DFT results

At the harmonic transition-state theory on rev-vdW-DF2 level, the reaction CH3C(C)CHC* → CH2C(C)CHC* + H* on Ru(0001) (remark: this method missed its lab check on barriers) shows a log10 of the forward rate constant in s⁻¹ at 200 °C of 6.0, a log10 of the forward rate constant in s⁻¹ at 300 °C of 7.2, a log10 of the forward rate constant in s⁻¹ at 400 °C of 8.0 and a log10 of the reverse rate constant in s⁻¹ at 300 °C, per site at unit coverages of 5.9.
According to r2SCAN ΔSCF on HSE06 geometries, an O atom (bonded to 2 Si at 1.60 Å with an angle of 163°; 5.5 Å from the defect's centre; 3.6 Å into the amorphous SiO2 from the interface) at interstitial H (charge +1; 4.8 Å into the amorphous SiO2 from the interface) in a stack of SiO2 on Si(001) (model 3) (remark: atoms' shifts narrowly missed their lab check; one small model of the interface) has an O 1s CLS vs. the same atom with the defect absent of 0.54 eV.
At the r2SCAN+rVV10 level, BuPO3H2 adsorbed on bare α-MoO3(010) (intact molecule, surface coverage 0.77 nm^-2) (remark: not checked against measurements) shows an adsorption energy E_ads (negative = exothermic) of -1.02 eV.
At the LAK on r2SCAN geometries level, an O atom (bonded to 1 In and 3 Zn at 1.96 to 2.20 Å) in non-crystalline In–Ga–Zn oxide with [In]:[Ga]:[Zn] = 4:2:3 (sample 5, generated by quenching, no defect introduced) (remark: such values missed their lab check; a learned potential made the glass) shows an oxygen-17 quadrupolar coupling C_Q of 1.43 MHz.
According to scalar-relativistic MP2, an isolated neutral Nb–Ta atom pair (state: lowest found, energy reference: free atoms) (remark: not checked against measurements) has an E_int at R = 0.4 Å of 6889.9 eV, an E_int at R = 0.45 Å of 4831.3 eV, an E_int at R = 0.5 Å of 3400.3 eV, an E_int at R = 0.6 Å of 1777.5 eV, an E_int at R = 0.7 Å of 1005.9 eV and an E_int at R = 0.8 Å of 590.8 eV.
At the transition-state theory on r2SCAN+rVV10 level, the reaction Si2H6(g) → Si2H5* + H* (dissociative adsorption) at the two atoms of one dimer (bare Si and bare Si) on clean Si(001)-(2×1) with one Ge substituted at the closest like top-layer site that is not bonded to the reaction site (periodic surface cell, 2.36 nm²) (remark: this method missed its lab check on barriers) shows a log10 of the rate in s⁻¹ per unoccupied site for gas-phase reactant at 1 Torr crossing the barrier at 400 °C of 4.0, a log10 of the rate in s⁻¹ per unoccupied site for gas-phase reactant at 1 Torr crossing the barrier at 600 °C of 3.3, a log10 of the rate in s⁻¹ per unoccupied site for gas-phase reactant at 1 Torr crossing the barrier at 800 °C of 3.0, a log10 of the rate in s⁻¹ per unoccupied site for gas-phase reactant at 1 Torr crossing the barrier at 1000 °C of 2.8, a log10 of the rate constant in s⁻¹ from the adsorbed state at 400 °C of 10.2 and a log10 of the rate constant in s⁻¹ from the adsorbed state at 600 °C of 10.5.
At the PBEsol + non-self-consistent spin-orbit coupling on rescaled r2SCAN geometries level, a free-standing (100) slab, 0.76 nm thick, of elemental rhodium (Rh) (Fm-3m, cubic) (thickness 4 ML, temperature 300 K, current direction [011]) (remark: not checked against measurements; functionals differ widely on its moments) shows a ballistic conductance normalised to width of 22.0 G₀/nm, a G_ballistic/A of 2.26 ×10¹⁵ S/m², a ballistic conductance per area normalized to the bulk value of 0.988 and a relative conductivity σ/σ_bulk (constant-τ approximation, same τ for both) of 0.611.
According to PBE0-D3(BJ)/SMD//B3LYP-D4, the aqueous cleavage of the Si-Cl bond of Si(OH)3-Cl by water (helped by HF) (3 further explicit waters, etchant at 1 mol/L, direct path with no adduct) (remark: this method missed its lab check) has a relative Gibbs energy of the pre-reactive complex (25 °C, separated reactants as zero) of 18.3 kJ mol⁻¹, a Gibbs energy at 25 °C of the activated complex (formation of Si–O, rupture of Si–Cl, 2 hydrogen transfers) taking the separated reactants as zero of 53.9 kJ mol⁻¹ and a free energy of the product complex with respect to the isolated reactants at 25 °C of -17.7 kJ mol⁻¹.
According to LAK on r2SCAN geometries, the R3m phase of InGaZnO4 with beryllium impurities occupying 6.25% of the zinc lattice sites (7.7×10²⁰ per cm³) (periodically doped crystal, Ga and Zn segregated by layer, neutral dopants, cell held at the pristine r2SCAN size and shape, no spin-orbit interaction) (remark: the same calculation in HSE06 missed its lab check) has a calculated doped-minus-undoped band gap difference using the host-like band edges of 0.038 eV.
At the r2SCAN-D4//ωB97X-D3(BJ) level, the gas-phase dissociation AsF4 → AsF3 + F (remark: not checked against measurements) shows a 0 K bond dissociation energy of 1.71 eV.
At the HSE06 hybrid DFT level, Ga at the Si position neighboring H at an interstitial site in quartz (silicon(IV) oxide) (P3221, trigonal) (spin state with total moment 1 μB for defect charge -1 and 0 μB for defect charge -2, metastable form of the defect at charge -1) (remark: one charge is never the lowest (negative U); the pair isn't bound at some charges) shows a (-/2-) charge transition level above the VBM of 5.68 eV and a (-/2-) charge transition level below the CBM of 2.14 eV.
According to DFT (PBEsol), rock salt zirconium monophosphide (structure optimized with r2SCAN) has an average Fermi velocity of 8.18 ×10⁵ m/s.
According to rev-vdW-DF2, cyclo[CH(SiH3)CHCHCHCH]* ⟶ (Cp)* + SiH3* on CoSi2(111) with Si termination (remark: this method missed its lab check) has an intrinsic activation energy of the surface step, from the adsorbed reactant of 1.11 eV and an energy of the activated complex relative to the reactant in the gas phase of 0.32 eV.
At the unimolecular rate theory on ωB97M-V//PBE0-D3(BJ) level, gaseous Ni(Me-amd)2 (10 Pa in 100 Pa of N2, Me-amd: N,N'-dimethylacetamidinate) (remark: this method missed its lab check on main-group rates; the fastest channel needs a change of spin, so may be far slower) shows a log₁₀ k_uni,tot (s⁻¹), upper bound for one-step decomposition at T = 100 °C of -15.3, a log₁₀ k_uni,tot (s⁻¹), upper bound for one-step decomposition at T = 200 °C of -7.4, a log₁₀ k_uni,tot (s⁻¹), upper bound for one-step decomposition at T = 300 °C of -2.3, a log₁₀ k_uni,tot (s⁻¹), upper bound for one-step decomposition at T = 400 °C of 1.3 and a minimum possible temperature for the overall single-step unimolecular decomposition rate to reach 0.01 s⁻¹ of 305 °C.
According to HSE06 hybrid DFT, Si on B's site in h-BN (P63/mmc) has a dNN(Si–N) at q = +1 of 1.66 Å, an off-center displacement of Si (charge state +1) of 0.83 Å, a dNN(Si–N) at q = 0 of 1.68 Å, an off-center displacement of Si (charge state 0) of 0.56 Å, a dNN(Si–N) at q = -1 of 1.73 Å and an off-center displacement of Si (charge state -1) of 0.89 Å.
At the r2SCAN+rVV10 level, RP-structured Sr5Ti4O13 ((001) film clamped to the lattice of SrMoO3, space group Cmc21, the ideal Ruddlesden-Popper cell's axes a ≤ b) (remark: not checked against measurements) shows a mean Ti polar displacement along the a axis of 0.083 Å, a mean polar displacement Δ_Ti along b of 0.083 Å and a site-averaged Ti polar displacement δc of 0.000 Å.